formula; space group; method; result
Ga2Ag4Ca3; C2/m; DFT-r2SCAN; "imaginary part of the interband dielectric function at 0.5 eV 100; imaginary part of the interband dielectric function at 0.75 eV 67; imaginary part of the interband dielectric function at 1 eV 41; imaginary part of the interband dielectric function at 1.25 eV 24; imaginary part of the interband dielectric function at 1.5 eV 17; imaginary part of the interband dielectric function at 2 eV 15"
Be2Au2Cu3; C2/m; DFT-r2SCAN; "imaginary part of the interband dielectric function at 3 eV 8.6; imaginary part of the interband dielectric function at 5 eV 5.9"
hexagonal Bi2Ge2Te5; -; r²SCAN+rVV10; "imaginary part of the interband dielectric function at 0.5 eV 14; imaginary part of the interband dielectric function at 0.75 eV 14; imaginary part of the interband dielectric function at 1 eV 21; imaginary part of the interband dielectric function at 1.25 eV 30; imaginary part of the interband dielectric function at 1.5 eV 38; imaginary part of the interband dielectric function at 2 eV 55"
Cu2Ni7Sc3; R-3m; DFT-r2SCAN; "imaginary part of the interband dielectric function at 0.5 eV 114; imaginary part of the interband dielectric function at 0.75 eV 85; imaginary part of the interband dielectric function at 1 eV 56; imaginary part of the interband dielectric function at 1.25 eV 36; imaginary part of the interband dielectric function at 1.5 eV 34; imaginary part of the interband dielectric function at 2 eV 22"
Sc3Mg3CuGe2; P-62m; DFT-r2SCAN; "imaginary part of the interband dielectric function at 3 eV 11; imaginary part of the interband dielectric function at 5 eV 8.0"
YLaGeSe; R3m; r²SCAN+rVV10; "imaginary part of the interband dielectric function at 0.5 eV 15; imaginary part of the interband dielectric function at 0.75 eV 15; imaginary part of the interband dielectric function at 1 eV 13; imaginary part of the interband dielectric function at 1.25 eV 12; imaginary part of the interband dielectric function at 1.5 eV 12; imaginary part of the interband dielectric function at 2 eV 8.2"
Ru2LaSiAs; I4mm; DFT-r2SCAN; "imaginary part of the interband dielectric function at 0.5 eV 20; imaginary part of the interband dielectric function at 0.75 eV 25; imaginary part of the interband dielectric function at 1 eV 18; imaginary part of the interband dielectric function at 1.25 eV 12; imaginary part of the interband dielectric function at 1.5 eV 13; imaginary part of the interband dielectric function at 2 eV 14"
PdTi3O; Cmcm; DFT-r2SCAN; "imaginary part of the interband dielectric function at 3 eV 13; imaginary part of the interband dielectric function at 5 eV 7.9"
Y3AuAl3Sn2; P-62m; DFT-r2SCAN; "imaginary part of the interband dielectric function at 3 eV 17; imaginary part of the interband dielectric function at 5 eV 6.4"
RhZr4Ge; I422; DFT-r2SCAN; "imaginary part of the interband dielectric function at 3 eV 14; imaginary part of the interband dielectric function at 5 eV 9.9"
La4AuPTe2; P2/m; r²SCAN+rVV10; "imaginary part of the interband dielectric function at 0.5 eV 42; imaginary part of the interband dielectric function at 0.75 eV 27; imaginary part of the interband dielectric function at 1 eV 16; imaginary part of the interband dielectric function at 1.25 eV 11; imaginary part of the interband dielectric function at 1.5 eV 6.3; imaginary part of the interband dielectric function at 2 eV 4.4"
ZrHf6Sc2; C2/m; DFT-r2SCAN; "imaginary part of the interband dielectric function at 0.5 eV 74; imaginary part of the interband dielectric function at 0.75 eV 48; imaginary part of the interband dielectric function at 1 eV 40; imaginary part of the interband dielectric function at 1.25 eV 31; imaginary part of the interband dielectric function at 1.5 eV 26; imaginary part of the interband dielectric function at 2 eV 19"